Simulation summary

PBEsol ΔSCF on r2SCAN+rVV10 geometries predicts that a C atom (in C4H9Cl2HfO; bonded to O and 3 C) of the adsorbed product of the step O-HfCl3* + tBuOH → O-HfCl2(OtBu)* + HCl (earlier: HfCl4 binds at O-H and loses Cl as HCl) on α-cristobalite SiO2(101) with 4.9 single silanols per nm² (coverage 0.61 per nm²) (remark: not checked against measurements; the product may have lower forms) has a core-level C 1s binding-energy shift (relative to C bonded to O and 3 C in gaseous tBuOH) of -0.21 eV.
PBEsol ΔSCF on HSE06 geometries predicts that a C atom (bonded to 3 Si at 1.79 to 1.81 Å; 0.0 Å from the defect's centre; 0.8 Å into the 4H-SiC from the interface) at a C dangling bond (backed by three Si) (charge -1; 0.8 Å into the 4H-SiC from the interface) in a stack of SiO2 film on (11-20)-oriented 4H-SiC (remark: atoms' shifts narrowly missed their lab check; one small model of the interface) has a core-level C 1s binding-energy shift (relative to the mean line inside the 4H-SiC without the defect) of -1.86 eV, an initial-state part of the C 1s shift (relative to the mean line inside the 4H-SiC without the defect) of -1.85 eV and a final-state (screening) part of the C 1s shift (relative to the mean line inside the 4H-SiC without the defect) of -0.01 eV.
HSE06 ΔSCF on r2SCAN+rVV10 geometries predicts that a C atom (in CH3; bonded to 3 H, and to Ge of the surface) of reacted GaMe3 (split into C2H6Ga (on Ge) and CH3 (on Ge)) on bare Ge(100) in the p(2×2) buckled-dimer reconstruction (at a coverage of 0.78/nm²) (remark: not checked against measurements; other products may be lower) has a core-level C 1s binding-energy shift (relative to C bonded to 3 H and Ga in gaseous GaMe3) of -1.03 eV.
PBEsol ΔSCF on r2SCAN+rVV10 geometries predicts that a C atom (in C2H3O; bonded to 3 H and C) of reacted acetic acid (split into C2H3O (on N and Si) and OH (on Si)) on bare β-Si3N4(0001) (coverage 0.67 per nm²) (remark: not checked against measurements; the surface is metastable, as it has a lower form; other products may be lower) has a core-level C 1s binding-energy shift (relative to C bonded to 3 H and C in gaseous AcOH) of -0.39 eV.
PBEsol ΔSCF on r2SCAN+rVV10 geometries predicts that a C atom (bonded to 3 H and O) of intact adsorbed MeOH on bare m-ZrO2(-111) surface (at a coverage of 0.75/nm²) (remark: not checked against measurements) has a core-level C 1s binding-energy shift (relative to C bonded to 3 H and O in gaseous MeOH) of -0.86 eV.
RPBE ΔSCF on r2SCAN+rVV10 geometries gives a C atom (bonded to O and Co, and to Ir of the surface) of intact adsorbed CoCp(CO)2 on clean (111) surface of iridium (at a coverage of 0.98/nm²) (remark: not checked against measurements; partly dissociated, with a bond stretched by over 18%; at best metastable, as a reacted form is lower) a core-level C 1s binding-energy shift (relative to C bonded to O and Co in gaseous CoCp(CO)2, after adding the adsorbate-free surface's work function) of -1.47 eV.
RPBE ΔSCF on r2SCAN+rVV10 geometries gives a C atom (bonded to 2 H and 2 C) of intact adsorbed EtCOOH on bare W(110) (coverage 0.88 per nm²) (remark: not checked against measurements) a core-level C 1s binding-energy shift (relative to C bonded to 2 H and 2 C in gaseous EtCOOH, after adding the adsorbate-free surface's work function) of -1.63 eV.
RPBE ΔSCF on r2SCAN+rVV10 geometries predicts that a C atom (bonded to 2 H and C, and to Si of the surface; one of 2 alike) of intact adsorbed C2H4 on bare CoSi2(111), ending in a Si-Co-Si trilayer (coverage 0.91 per nm²) (remark: not checked against measurements) has a core-level C 1s binding-energy shift (relative to C bonded to 2 H and C in gaseous C2H4, after adding the adsorbate-free surface's work function) of -2.19 eV.
PBEsol ΔSCF on r2SCAN geometries predicts that F on C's site next to P on Si's site in 4H-SiC [P63mc] (4H polytype, charge 0, on the Si site with 4 C at 1.89 to 1.90 Å and the C site with 4 Si at 1.89 Å, atom: C with 1 P at 1.88 Å and 3 Si at 1.88 to 1.92 Å, 1.9 Å from the defect) (remark: such values missed their lab check) has a core-level C 1s binding-energy shift (relative to the same site in the perfect crystal) of 0.46 eV and a core-level C 1s binding-energy shift (relative to the mean over C's sites in the perfect crystal) of 0.48 eV.
RPBE ΔSCF on r2SCAN+rVV10 geometries gives a C atom (in C11H24HfN3, which has no bond to the surface; bonded to 3 H and N; 7.1 Å above the adsorbate-free surface's top heavy atom; one of 5 alike) of reacted HfCp(NMe2)3 (turned into C11H24HfN3 (with H from the slab, with no bond to the surface)) on H-covered Ru(0001) (θ = 1 ML, fcc sites) (at a coverage of 0.99/nm²) (remark: not checked against measurements; other products may be lower; the hole is probably overscreened in this small cell; a charge-transfer final state, so the main line may lie higher) a core-level C 1s binding-energy shift (relative to C bonded to 3 H and N in gaseous HfCp(NMe2)3, after adding the adsorbate-free surface's work function) of 1.24 eV.
PBEsol ΔSCF on r2SCAN+rVV10 geometries gives a C atom (in C4F5; bonded to 2 C, and to Si of the surface) of reacted hexafluorobutadiene (split into C4F5 (on Si) and F (on Si)) on Si(100)-(2×1) with every dimer capped by one OH and one H, the OH groups aligned on one side of the row (at a coverage of 0.85/nm²) (remark: not checked against measurements; other products may be lower) a core-level C 1s binding-energy shift (relative to C bonded to 2 C and F in gaseous C4F6) of -4.67 eV.
RPBE ΔSCF on r2SCAN+rVV10 geometries gives a C atom (bonded to 3 H and C; one of 2 alike) of intact adsorbed HNEt2 on bare RuAl(110) (coverage 1.00 per nm²) (remark: not checked against measurements) a core-level C 1s binding-energy shift (relative to C bonded to 3 H and C in gaseous HNEt2, after adding the adsorbate-free surface's work function) of -1.00 eV.